DFT results

At the HISS level, O vacancy with 2 added F atoms near the monoclinic HfO2(001)/amorphous SiO2 interface (0.6 Å from interface 1 on the amorphous SiO2 side) (remark: one site in one model; involves a charge at which the stack's own anions bond to each other; the same calculation in HSE06 missed its lab check) shows a transition level above valence band of monoclinic HfO2 (+2/0) of 1.51 eV.